SrCa2Pt9 [C2/m], Hf substituting for Ca, 1 in 6 by BEEF-vdW (remark: doubtful: it includes the strain energy of another functional's geometry) → substitution energy E<sub>sub</sub> 0.81 eV
SrCa<sub>2</sub>ZnO<sub>4</sub> [Cmcm], Hg substituting for Zn, site fraction 1/4 by r2SCAN meta-GGA → substitution energy E<sub>sub</sub> 3.37 eV
Ti<sub>3</sub>GaC [C2/m], Mg substituting for Ti (next to 1 C), site fraction 1/18 by r2SCAN meta-GGA → substitution energy E<sub>sub</sub> 1.20 eV
PdSi<sub>2</sub>P<sub>3</sub> [Imm2], As substituting for P (next to 2 Pd and 2 Si), site fraction 1/15 by HSE06 hybrid DFT → substitution energy E<sub>sub</sub> 0.25 eV